Simulation summary

r²SCAN+rVV10 run on zinc-blende InAs (space group F-43m, cubic), vanadium-for-indium substitution finished: Bader charge of the V atom (defect charge 0) = 1.24 e
r²SCAN+rVV10 run on zinc-blende CdTe (space group F-43m), vanadium (V, which isn't a vacancy) on Cd's site finished: Bader charge of the V atom (defect charge +1) = 1.23 e, Bader charge of the V atom (defect charge 0) = 1.11 e